DFT results

With HSE06-D3(BJ)//r²SCAN+rVV10, we obtain for the etch step (*O)SiF3 + CH3F(g) → *OCH3 + SiF4(g) (CH3F breaking the last Si-O back bond; once the site has reacted with 1 HF) on hydroxylated α-quartz SiO2(0001) (9.7 geminal silanols/nm²) (1.44 nm² cell) (remark: not checked against measurements; a better way to the gas may need less; other bonds change too) an E_des of the gaseous product of 0.26 eV.

Calculations on the etch step (*Si)SiF3 + Br(g) → *Si• + SiBrF3(g) (Br• breaking the last Si-Si back bond; once the site has reacted with 2 F2) on Si(111), with one F on each top Si atom (1.15 nm² cell) with HSE06-D3(BJ)//r²SCAN+rVV10 (remark: not checked against measurements; an adsorbed atom starts beneath the surface) yield an energy change on desorption of the gaseous product of 0.40 eV.